crystal, system, method, remark, result
wurtzite (B4) ZnO with a bare (10-10) surface, "surface Zn atom (bonded to 3 O, and to C of the adsorbate; level with the adsorbate-free surface's top heavy atom) beside the adsorbed product of the step AlMe3 → AlMe2* + Me*, coverage = 0.75/nm2", r2SCAN ΔSCF on r2SCAN+rVV10 geometries, "its lab check passed, but had no case like this; its calibration, in a metal, may not carry over; the product may have lower forms", "Zn 2p3/2 core-level binding energy (CLBE, from the surface's pre-adsorption vacuum level, aligned to one measured peak) 1026.95 eV"
gaseous As(SH)2, name: bis(sulfanyl)arsenic, binary-encounter-Bethe (BEB) theory on G0W0 levels//ωB97X-D3(BJ), not checked against measurements, Maxwellian-averaged ionization rate coefficient at an electron temperature of 2 eV 7.8e-16 m³/s; Maxwellian-averaged ionization rate coefficient at an electron temperature of 3 eV 5e-15 m³/s; Maxwellian-averaged ionization rate coefficient at an electron temperature of 5 eV 2.6e-14 m³/s; Maxwellian-averaged ionization rate coefficient at an electron temperature of 10 eV 1.1e-13 m³/s
the aqueous oxidation of the Si-H bond of SiH(SiH3)2-H (a cluster model of silicon) by H2O2, "4 further explicit waters, etchant at 1 mol/L, multistep oxidation", LC-ωPBE-D3(BJ)/SMD//B3LYP-D4, this method missed its lab check; the change with temperature is unreliable, log10(k_Eyring/s⁻¹) per bond at 80 °C with 1 mol/L etchant -12.9
bare InP(110), "etch step *PH2 + *PH → *P + PH3(g) (PH3 forming from PH2 and a neighbouring PH; once the site has reacted with 3 HBr), 1.47 nm² cell", r2SCAN+rVV10, not checked against measurements; a higher saddle may lie on the way; the initial surface may have a lower form; the reference surface relaxed to a lower form; the saddle covers only a later part of the step; the saddle covers only part of the step, reverse activation energy from the adsorbed products 0.27 eV
Ru(10-10) + 1.1 F nm⁻² (terrace), "etch step *RuF4 + *F → RuF5(g) (the Ru is an adatom, and takes F from the terrace), surface area of 0.92 nm² per cell", rev-vdW-DF2//r2SCAN+rVV10, not checked against measurements; its electronic state is in doubt; other bonds change too; r2SCAN+rVV10's magnetism here may be an artefact, transition-state energy relative to the initial state of the path 1.03 eV; reverse activation energy from the adsorbed products 0.91 eV
β-Ga2O3 (C2/m) with Nb on 1.67% of the Ga sites (6.3×10²⁰ cm⁻³), "periodic array of neutral dopants, site beside 6 O, at the undoped r2SCAN lattice, site symmetry m, no spin-orbit coupling", LAK on r2SCAN geometries, "not checked against measurements; dopant states pin the Fermi level, so the carrier count is an estimate", "Nb d-band center (minority spin, in the conduction band) relative to the valence band maximum 5.07 eV; minimum energy of the minority-spin Nb d band within the conduction band, measured from the valence-band edge 4.87 eV; E_top of the minority-spin Nb d conduction-band level − E_VBM 5.39 eV; occupation of the minority-spin Nb d state in the CB 0.0 %; Nb-projected weight of the minority-spin Nb d level within the conduction band 66 %"
H-terminated InN(0001)-(2×2) with N adatoms, "reaction CH3(g) + H* → CH4(g) (abstraction by a radical) at a surface N adatom, A = 1.30 nm² per surface cell", r2SCAN+rVV10, not checked against measurements, "energy change on going from the separated reactants to the separated products 0.08 eV; energy of reaction from isolated reactants to adsorbed products, before any product desorbs -0.01 eV; energy needed to release the adsorbed product into the gas phase 0.09 eV"
H-terminated 4H-SiC(0001) (one H per surface Si atom), "etch step (*C)3Si• + SF4(g) → (*C)3SiF + SF3(g) (the dangling bond taking F from SF4), simulation cell of 0.98 nm²", r2SCAN+rVV10, a structure isn't fully relaxed; on the hexagonally stacked one of this polytype's two terraces, ZPE(separated products) − ZPE(separated reactants) -0.03 eV